First-principles data

According to HSE, BeSe (P4₂/mnm) has an E_f of -0.88 eV per atom. According to DD-RSH-CAM, Ba2PbB6O12 (R-3) has a bandgap calculated with the DD-RSH-CAM functional of 7.07 eV. At the r²SCAN level, Mg₃Al₂As₄ (P-42m) shows a volume of 23.2 A^3/atom. At the HSE06 with spin-orbit coupling where it matters, averaged at 300 K, over all directions level, TlGeCl₃ (P2₁2₁2₁) shows a direction-averaged hole mass from HSE06 of 1.36 m0. At the r²SCAN level, SnGe₄Si₃ (P-43m) shows a net spin moment of 0.00 Bohr magnetons per atom. At the HSE level, Rb₆K₂Na₃InAl₄F₂₄ (R-3m) shows a calculated fundamental gap including spin–orbit effects of 4.97 eV. At the r²SCAN level, a (101)-oriented surface of La₂Pd₃Ge₅ (Ibam) shows an E_surf of 0.95 J m⁻². At the r2SCAN+rVV10 level, rock-salt LaO (Fm-3m) shows a rigidity modulus of 68 GPa and a tensile modulus of 175 GPa.